Calculated properties

AlMoB MAB phase (Cmcm, #63)
functional: r2SCAN meta-GGA
phonon cutoff energy: 98 meV

Lu3Ga5O12 (Ia-3d)
functional: r2SCAN meta-GGA
average ion-clamped dielectric constant: 3.88

monoclinic GaBaSbO5 (C2/c, #15), mobile electrons
functional: HSE06 + spin-orbit coupling
thermopower at 900 K for a doping level of 1e+18 cm⁻³: -498 μV K⁻¹
thermopower at 900 K for a doping level of 1e+19 cm⁻³: -303 μV K⁻¹
thermopower at 900 K for a doping level of 1e+20 cm⁻³: -128 μV K⁻¹

orthorhombic SiTe (silicon monotelluride) (Cmc2_1, #36)
functional: HSE06 hybrid DFT
electronic part of the relative permittivity (ε_el): 9.71
refractive index n: 3.12
birefringence: 0.466
reflectivity below the band gap: 0.264
electronic polarisability: 10.2 Å³ per formula unit

orthorhombic Al2GeO4 (Ama2, #40)
functional: r2SCAN meta-GGA
ω_max: 1088 cm⁻¹
highest LO phonon frequency at Γ: 1088 cm⁻¹
mean vibrational frequency: 435 cm⁻¹
Debye temperature from the first moment of the phonon density of states: 834 K
largest frequency gap in the phonon band structure: 156 cm⁻¹
zero-point energy (ZPE): 80.9 meV per atom

Sr3Al3Ge2SbO14 (P321)
functional: r2SCAN meta-GGA
rms thermal displacement of Sr atoms parallel to c at 298 K: 0.083 Å
u_rms of Sr perpendicular to c at 298 K: 0.084 Å
rms thermal displacement of Al atoms parallel to c at 298 K: 0.068 Å
u_rms of Al perpendicular to c at 298 K: 0.074 Å
rms thermal displacement of Ge atoms parallel to c at 298 K: 0.069 Å
u_rms of Ge perpendicular to c at 298 K: 0.072 Å

CuPtO2 (Pmna)
functional: r2SCAN meta-GGA
ΔE_hull: 0.0 meV per atom
atomisation energy per atom: 4.49 eV per atom
D_calc: 10.24 g/cm³
ΔE_f with SOC: -0.665 eV per atom

La3WO6Cl3 (P63/m), at 300 K
functional: r2SCAN meta-GGA
50% thermal conductivity accumulation frequency at 100 nm grain size: 67 cm⁻¹
90% thermal conductivity accumulation frequency at 100 nm grain size: 352 cm⁻¹

monoclinic Zn6Ba3Si4TeO20 (C2/m, #12), hole-type charge carriers
functional: r2SCAN + spin-orbit coupling
(PF/τ)_max (300 K): 5.9 ×10¹⁰ W/(m K² s)
(PF/τ)_max (600 K): 7.8 ×10¹⁰ W/(m K² s)
(PF/τ)_max (900 K): 8.5 ×10¹⁰ W/(m K² s)

MgVO2 (Fd-3m)
functional: r2SCAN+U
remark: without LO-TO splitting
highest optical phonon frequency at Γ: 571 cm⁻¹

monoclinic AuGe2S2 (C2/m, #12)
functional: r2SCAN + spin-orbit coupling
remark: The undoped crystal's own electrons and holes change the coefficient by 10 μV/K or more up to 10²¹ per cm³ at 300 K, up to 10²¹ at 600 K and up to 10²¹ at 900 K, and the second set's often at heavier doping and lower temperature too. Those values hang on the overlap, and on giving electrons and holes the same relaxation time. r2SCAN can close a real gap. HSE06 gives these bands no gap
intrinsic Seebeck coefficient along the direction of highest electrical conductivity at 300 K: 20 μV K⁻¹
intrinsic Seebeck coefficient along the direction of highest electrical conductivity at 600 K: 25 μV K⁻¹
intrinsic Seebeck coefficient along the direction of highest electrical conductivity at 900 K: 26 μV K⁻¹
Seebeck coefficient S of the undoped material at 300 K along the axis of second-highest conductivity: 17 μV K⁻¹
Seebeck coefficient S of the undoped material at 600 K along the axis of second-highest conductivity: 23 μV K⁻¹
Seebeck coefficient S of the undoped material at 900 K along the axis of second-highest conductivity: 20 μV K⁻¹

monoclinic MgAlO5P (P2_1/c, #14)
functional: r2SCAN meta-GGA
enthalpy of formation: -2.95 eV per atom
lab value: MgAlO5P (phase not stated): formation enthalpy = -2405 kJ/mol

hexagonal Y2AgAuO4 (yttrium silver gold oxide) (P-6m2, #187), hole-type charge carriers
functional: r2SCAN + spin-orbit coupling
thermopower at 900 K for a doping level of 1e+18 cm⁻³: 786 μV K⁻¹
thermopower at 900 K for a doping level of 1e+19 cm⁻³: 588 μV K⁻¹
thermopower at 900 K for a doping level of 1e+20 cm⁻³: 389 μV K⁻¹
thermopower at 900 K for a doping level of 1e+21 cm⁻³: 185 μV K⁻¹

CsF2 (I4/mmm)
functional: r2SCAN meta-GGA
one-dimensional rms displacement of Cs atoms at 298 K: 0.157 Å
one-dimensional rms displacement of F atoms at 298 K: 0.190 Å

orthorhombic Mg2PdO4 (magnesium palladium oxide) (Imma, #74), mobile electrons
functional: HSE06 + spin-orbit coupling
thermopower at 900 K for a doping level of 1e+18 cm⁻³: -737 μV K⁻¹
thermopower at 900 K for a doping level of 1e+19 cm⁻³: -539 μV K⁻¹
thermopower at 900 K for a doping level of 1e+20 cm⁻³: -343 μV K⁻¹
thermopower at 900 K for a doping level of 1e+21 cm⁻³: -162 μV K⁻¹

rhombohedral CaCoF6 (calcium cobalt fluoride) (R-3, #148)
functional: r2SCAN+U
one-dimensional rms displacement of Ca atoms at 298 K: 0.132 Å
one-dimensional rms displacement of Co atoms at 298 K: 0.108 Å
one-dimensional rms displacement of F atoms at 298 K: 0.156 Å